(cyclopentadienyl)tris(dimethylamido)hafnium adsorbed on amorphous HfO2 with no terminating surface groups (1.19 nm² supercell) was studied in HSE06-D3(BJ)//r²SCAN+rVV10 (remark: not checked against measurements; crowded by its periodic images; one patch of a glass that a learned potential made), where its molecular adsorption energy, E(surface + molecule) − E(surface) − E(molecule) equals -3.39 eV.
H2 adsorbed on a full inhibitor layer of acetic acid (bound by AcOH + OH* → C2H3O2* + H2O; 4.1 per nm²) on amorphous MoO3 with 4.1 OH per nm² (a model of molybdenum's native oxide) (1.46 nm² cell) was studied in r²SCAN+rVV10 (remark: this method missed its lab check on layers' densities and losses; one patch of a glass that a learned potential made; the reference surface relaxed to a lower form), where its molecular adsorption energy, E(surface + molecule) − E(surface) − E(molecule) equals -0.07 eV.
Bis(tert-butylimido)bis(dimethylamido)molybdenum adsorbed on a full inhibitor layer of acetic acid (bound by AcOH + OH* → C2H3O2* + H2O; 5.4 per nm²), less one molecule per cell, on amorphous Al2O3 with 7.2 OH/nm² (1.11 nm² supercell) was studied in ωB97M-V//r²SCAN+rVV10 (remark: not checked against measurements; crowded by its periodic images; one patch of a glass that a learned potential made; the reference layer relaxed to a lower form; the slab has a lower form), where its molecular adsorption energy, E(surface + molecule) − E(surface) − E(molecule) equals -1.31 eV.
H2O adsorbed on a full inhibitor layer of octylphosphonic acid (bound by OctPO3H2 → PC8H18O3* + ½ H2; 5.7 per nm²) on bare Ru(0001) (1.57 nm² cell) was studied in optB88-vdW//r²SCAN+rVV10 (remark: r2SCAN+rVV10 missed its lab check on layers' densities and losses; includes a rearrangement of the surface), where its molecular adsorption energy, E(surface + molecule) − E(surface) − E(molecule) equals -0.97 eV.
Within rev-vdW-DF2//r²SCAN+rVV10, MoCl5 adsorbed on a full inhibitor layer of (dimethylamino)trimethylsilane (bound by SiMe3(NMe2) + H* → SiC3H9* + C2H7N; 2.5 per nm²) on low-cristobalite SiO2(101) carrying 4.9 single (non-geminal) silanols per nm² (1.63 nm² supercell) (remark: not checked against measurements) is found to have a molecular adsorption energy, E(surface + molecule) − E(surface) − E(molecule) of -0.42 eV.
Within optB88-vdW//r²SCAN+rVV10, TiI4 adsorbed on a full inhibitor layer of aniline (bound by aniline → C6H6N* + ½ H2; 5.4 per nm²), less one molecule per cell, on clean (111) facet of Cu (1.48 nm² supercell) (remark: not checked against measurements) is found to have a molecular adsorption energy, E(surface + molecule) − E(surface) − E(molecule) of -0.64 eV.
Within optB88-vdW//r²SCAN+rVV10, (1,3-cyclohexadiene)(p-cymene)ruthenium adsorbed on a full inhibitor layer of butanethiol (bound by BuSH → C4H9S* + ½ H2; 5.6 per nm²), less one molecule per cell, on bare (100) face of TiN (1.78 nm² supercell) (remark: not checked against measurements; the reference layer relaxed to a lower form) is found to have a molecular adsorption energy, E(surface + molecule) − E(surface) − E(molecule) of -0.94 eV.
Within rev-vdW-DF2//r²SCAN+rVV10, MoOCl4 adsorbed on Si-OH/Ge-H-terminated Si0.5Ge0.5(100), every dimer having OH on its Si and H on its Ge, on alternate sides of the row (1.22 nm² supercell) (remark: not checked against measurements; an electron probably moves on adsorption; one random arrangement of the alloy) is found to have a molecular adsorption energy, E(surface + molecule) − E(surface) − E(molecule) of -1.57 eV.
Within rev-vdW-DF2//r²SCAN+rVV10, H2O adsorbed on a full inhibitor layer of C6H6 (bound by C6H6 → C6H5* + ½ H2; 2.7 per nm²) on clean (110) facet of W (1.48 nm² supercell) (remark: r2SCAN+rVV10 missed its lab check on layers' densities and losses; includes a rearrangement of the surface) is found to have a molecular adsorption energy, E(surface + molecule) − E(surface) − E(molecule) of -0.29 eV.
H2 adsorbed on a full inhibitor layer of trimethylamine (bound by NMe3 → C3H8N* + ½ H2; 3.3 per nm²) on clean (110) facet of Mo (1.54 nm² supercell) was studied in r²SCAN+rVV10 (remark: this method missed its lab check on layers' densities and losses), where its molecular adsorption energy, E(surface + molecule) − E(surface) − E(molecule) equals -0.10 eV.
MoCl5 adsorbed on a full inhibitor layer of (dimethylamino)trimethylsilane (bound by SiMe3(NMe2) → SiC4H12N* + CH3*; 1.1 per nm²) on bare WC(0001), ending in W (0.88 nm² cell) was studied in optB88-vdW//r²SCAN+rVV10 (remark: not checked against measurements), where its molecular adsorption energy, E(surface + molecule) − E(surface) − E(molecule) equals -3.58 eV.
Bis(ethylcyclopentadienyl)ruthenium adsorbed on a full inhibitor layer of pinacolborane (bound by HBpin + H* → BC6H12O2* + H2; 1.7 per nm²), less one molecule per cell, on amorphous Si3N4 film surface with NH2 and NH site densities of 4.3 and 4.3 nm⁻², respectively (1.16 nm² supercell) was studied in r²SCAN+rVV10 (remark: not checked against measurements; one patch of a glass that a learned potential made; the slab has a lower form), where its molecular adsorption energy, E(surface + molecule) − E(surface) − E(molecule) equals -1.12 eV.